{"formula": "the gas-phase reaction Cu(acac)(C2H4) → Cu(acac) + C2H4", "case": "acac: acetylacetonato", "xc": "a collision-limit estimate on ωB97M(2)//PBE0-D3(BJ)", "remark": "not checked against measurements", "log₁₀ of the upper-bound high-pressure-limit rate coefficient in s⁻¹ at 200 °C": -0.5, "log₁₀ of the upper-bound high-pressure-limit rate coefficient in s⁻¹ at 300 °C": 2.8, "log₁₀ of the upper-bound high-pressure-limit rate coefficient in s⁻¹ at 400 °C": 5.0}
{"formula": "gas-phase reaction SiCl2(NHMe2) → SiCl2 + HNMe2", "xc": "a collision-limit estimate on ωB97M(2)//PBE0-D3(BJ)", "remark": "not checked against measurements", "log₁₀ of the upper-bound high-pressure-limit rate coefficient in s⁻¹ at 200 °C": 5.6, "log₁₀ of the upper-bound high-pressure-limit rate coefficient in s⁻¹ at 300 °C": 7.9, "log₁₀ of the upper-bound high-pressure-limit rate coefficient in s⁻¹ at 400 °C": 9.4}
{"formula": "gas-phase reaction Ti(NHMe)4 → Ti(NHMe)3 + NHMe", "xc": "a collision-limit estimate on r²SCAN-D4//PBE0-D3(BJ)", "remark": "not checked against measurements", "log₁₀ of the upper-bound high-pressure-limit rate coefficient in s⁻¹ at 200 °C": -17.9, "log₁₀ of the upper-bound high-pressure-limit rate coefficient in s⁻¹ at 300 °C": -11.6, "log₁₀ of the upper-bound high-pressure-limit rate coefficient in s⁻¹ at 400 °C": -7.1}
{"formula": "gas-phase reaction HfCp2H2 → HfCp2H + H", "xc": "a collision-limit estimate on ωB97M-V//PBE0-D3(BJ)", "remark": "not checked against measurements", "log₁₀ of the upper-bound high-pressure-limit rate coefficient in s⁻¹ at 200 °C": -17.6, "log₁₀ of the upper-bound high-pressure-limit rate coefficient in s⁻¹ at 300 °C": -11.6, "log₁₀ of the upper-bound high-pressure-limit rate coefficient in s⁻¹ at 400 °C": -7.4}
{"formula": "gas-phase reaction [Re(CO)5]2 → 2 Re(CO)5", "xc": "a collision-limit estimate on ωB97M-V//PBE0-D3(BJ)", "remark": "not checked against measurements; the dimer is a loose pair", "log₁₀ of the upper-bound high-pressure-limit rate coefficient in s⁻¹ at 200 °C": -6.5, "log₁₀ of the upper-bound high-pressure-limit rate coefficient in s⁻¹ at 300 °C": -1.7, "log₁₀ of the upper-bound high-pressure-limit rate coefficient in s⁻¹ at 400 °C": 1.7}
{"formula": "the gas-phase reaction Ge(NH2)2 → Ge(NH2) + NH2", "xc": "a collision-limit estimate on r²SCAN-D4//PBE0-D3(BJ)", "remark": "not checked against measurements", "log₁₀ of the upper-bound high-pressure-limit rate coefficient in s⁻¹ at 200 °C": -19.6, "log₁₀ of the upper-bound high-pressure-limit rate coefficient in s⁻¹ at 300 °C": -13.1, "log₁₀ of the upper-bound high-pressure-limit rate coefficient in s⁻¹ at 400 °C": -8.6}
{"formula": "gas-phase reaction Ir(iPr-amd)(CO)2 → Ir(CO)2 + iPr-amd", "case": "iPr-amd: N,N'-diisopropylacetamidinato", "xc": "a collision-limit estimate on PBE0-D3(BJ)", "remark": "not checked against measurements; spin-orbit coupling is treated only roughly", "log₁₀ of the upper-bound high-pressure-limit rate coefficient in s⁻¹ at 200 °C": -27.6, "log₁₀ of the upper-bound high-pressure-limit rate coefficient in s⁻¹ at 300 °C": -19.4, "log₁₀ of the upper-bound high-pressure-limit rate coefficient in s⁻¹ at 400 °C": -13.5}
{"formula": "gas-phase reaction Ga(allyl)3 → Ga(allyl)2 + allyl", "xc": "a collision-limit estimate on ωB97M-V//PBE0-D3(BJ)", "remark": "not checked against measurements", "log₁₀ of the upper-bound high-pressure-limit rate coefficient in s⁻¹ at 200 °C": -7.3, "log₁₀ of the upper-bound high-pressure-limit rate coefficient in s⁻¹ at 300 °C": -2.7, "log₁₀ of the upper-bound high-pressure-limit rate coefficient in s⁻¹ at 400 °C": 0.6}
{"formula": "gas-phase reaction SiMe3Et → SiMe3 + Et", "xc": "a collision-limit estimate on ωB97M(2)//PBE0-D3(BJ)", "remark": "not checked against measurements", "log₁₀ of the upper-bound high-pressure-limit rate coefficient in s⁻¹ at 200 °C": -21.7, "log₁₀ of the upper-bound high-pressure-limit rate coefficient in s⁻¹ at 300 °C": -14.5, "log₁₀ of the upper-bound high-pressure-limit rate coefficient in s⁻¹ at 400 °C": -9.4}
{"formula": "gas-phase reaction Zr(OMe)4(OH2) → Zr(OMe)4 + H2O", "xc": "a collision-limit estimate on ωB97M-V//PBE0-D3(BJ)", "remark": "not checked against measurements", "log₁₀ of the upper-bound high-pressure-limit rate coefficient in s⁻¹ at 200 °C": 12.1, "log₁₀ of the upper-bound high-pressure-limit rate coefficient in s⁻¹ at 300 °C": 12.8}
{"formula": "the gas-phase reaction Cu(nacnac)(C2Me2) → Cu(nacnac) + butyne", "case": "C2Me2: 2-butyne, butyne: 2-butyne, nacnac: N,N'-dimethyl-2,4-pentanediiminato", "xc": "a collision-limit estimate on CCSD(T)//PBE0-D3(BJ)", "remark": "not checked against measurements", "log₁₀ of the upper-bound high-pressure-limit rate coefficient in s⁻¹ at 200 °C": 5.2, "log₁₀ of the upper-bound high-pressure-limit rate coefficient in s⁻¹ at 300 °C": 7.6, "log₁₀ of the upper-bound high-pressure-limit rate coefficient in s⁻¹ at 400 °C": 9.2}
{"formula": "gas-phase reaction CoCp(C4H6) → Co(C4H6) + Cp", "case": "C4H6: butadiene", "xc": "a collision-limit estimate on CCSD(T)//PBE0-D3(BJ)", "remark": "not checked against measurements; a ground state's spin is unsure; a large T1 diagnostic", "log₁₀ of the upper-bound high-pressure-limit rate coefficient in s⁻¹ at 200 °C": -31.2, "log₁₀ of the upper-bound high-pressure-limit rate coefficient in s⁻¹ at 300 °C": -22.0, "log₁₀ of the upper-bound high-pressure-limit rate coefficient in s⁻¹ at 400 °C": -15.6}
{"formula": "gas-phase reaction SbH2 → SbH + H", "xc": "a collision-limit estimate on r²SCAN-D4//PBE0-D3(BJ)", "remark": "not checked against measurements", "log₁₀ of the upper-bound high-pressure-limit rate coefficient in s⁻¹ at 200 °C": -12.9, "log₁₀ of the upper-bound high-pressure-limit rate coefficient in s⁻¹ at 300 °C": -8.0, "log₁₀ of the upper-bound high-pressure-limit rate coefficient in s⁻¹ at 400 °C": -4.4}
{"formula": "the gas-phase reaction CrI2 → CrI + I", "xc": "a collision-limit estimate on ωB97M(2)//PBE0-D3(BJ)", "remark": "not checked against measurements", "log₁₀ of the upper-bound high-pressure-limit rate coefficient in s⁻¹ at 200 °C": -11.8, "log₁₀ of the upper-bound high-pressure-limit rate coefficient in s⁻¹ at 300 °C": -7.1, "log₁₀ of the upper-bound high-pressure-limit rate coefficient in s⁻¹ at 400 °C": -3.7}
{"formula": "the gas-phase reaction TaF5 → TaF4 + F", "xc": "a collision-limit estimate on ωB97M(2)//PBE0-D3(BJ)", "remark": "not checked against measurements", "log₁₀ of the upper-bound high-pressure-limit rate coefficient in s⁻¹ at 200 °C": -45.8, "log₁₀ of the upper-bound high-pressure-limit rate coefficient in s⁻¹ at 300 °C": -34.7, "log₁₀ of the upper-bound high-pressure-limit rate coefficient in s⁻¹ at 400 °C": -26.9}
{"formula": "gas-phase reaction Li(dmap) → Li + dmap", "case": "dmap: 1-dimethylamino-2-propoxo", "xc": "a collision-limit estimate on ωB97M-V//PBE0-D3(BJ)", "remark": "not checked against measurements", "log₁₀ of the upper-bound high-pressure-limit rate coefficient in s⁻¹ at 200 °C": -29.0, "log₁₀ of the upper-bound high-pressure-limit rate coefficient in s⁻¹ at 300 °C": -20.9, "log₁₀ of the upper-bound high-pressure-limit rate coefficient in s⁻¹ at 400 °C": -15.3}